First-principles data

At the vdW-DF3-opt1 level, Sb2H8IBr in P4mm shows a SbH4Br–SbH4I mixing energy (P4/nmm endmembers as reference) of 5.170 meV atom⁻¹.